Simulation summary

Within evGW@r²SCAN, orthorhombic ordered Na0.75Li0.25I [No. 65] is found to have a theoretical widest gap near the Fermi level of 6.382 eV and a theoretical gap between filled and empty levels of 6.382 eV.
Within DFT-PBEsol, substitutional indium on the silicon site (In_Si) (next to 4 Hf and 4 Si) in monoclinic HfSi2 [No. 15] (substituted fraction x = 1/20) is found to have a density of states within about 0.4 eV of the Fermi level of 0.232 states/eV per atom.
orthorhombic Ag3AsS4(100) [No. 31] (thickness t = 3.9 Å) was studied in DFT-PBEsol, where its electron affinity equals 4.11 eV.
Within DFT-PBEsol, monoclinic Y3Cu2Zn4 [No. 12] is found to have a formation energy of -0.34 eV/atom.
Within DFT (r2SCAN), orthorhombic TiV3S8 [No. 71] is found to have a mean distance from V to its 6 nearest neighbours of 2.334 Å.
orthorhombic Ba3SrAu2O [No. 71] was studied in DFT (r2SCAN), where its formation energy equals -1.26 eV/atom.
Within hybrid DFT (HSE06), substitutional titanium on the tin site (Ti_Sn) in orthorhombic Ca2SnO4 [No. 55] (substituted fraction x = 1/4) is found to have a theoretical widest gap near the Fermi level of 4.404 eV and a theoretical gap between filled and empty levels of 4.404 eV. Measurements on undoped Ca2SnO4 (Pbam) find a band gap of 5.05 eV.
Within DFT-PBEsol, tetragonal TiPtAu(110) [No. 107] (thickness t = 7.1 Å) is found to have a work function of 4.80 eV.
Within hybrid DFT (HSE06), tetragonal V2In(100) [No. 139] (thickness t = 6.3 Å) is found to have a work function of 3.50 eV.
Within DFT-PBEsol, a neutral boron monovacancy (V_B) in hexagonal RhB (32-atom simulation cell) is found to have a density of states within about 0.4 eV of the Fermi level of 0.222 states/eV per atom.
Within MACE-MPA-0 (machine-learned potential), BaSr2Au3Zn6Ga3 [Fmm2] (remark: doubtful) is found to have an energy of mixing from BaAuZn2Ga and SrAuZn2Ga in the I4mm structure of 1.179 meV/atom.
tetragonal WPt14Pd [No. 123] was studied in DFT (r2SCAN), where its lattice constant a equals 5.567 Å and its lattice constant c equals 7.874 Å.
A neutral cadmium monovacancy (V_Cd) in tetragonal Cd4OF6 [No. 137] (44-atom simulation cell) was studied in vdW-DF, where its net spin moment of the cell equals 2 μB and its largest spin moment on one atom equals 0.924 μB.
Substitutional oxygen on the sulfur site (O_S) in rhombohedral Ca2SCl2 [No. 166] (substituted fraction x = 1/7) was studied in evGW0@r²SCAN, where its theoretical widest gap near the Fermi level equals 6.567 eV and its theoretical gap between filled and empty levels equals 6.567 eV.
A neutral Nb-on-Al antisite (next to 8 Al and 4 Mo) in TiNbMo2Al12 [I4/mmm] (32-atom cell) was studied in DFT (LDA), where its density of states within about 0.4 eV of the Fermi level equals 0.386 states/eV per atom.
Within r²SCAN+D3(BJ), a sheet of BaV2F12 [P1] (2 layers) is found to have an ionization energy of 10.43 eV.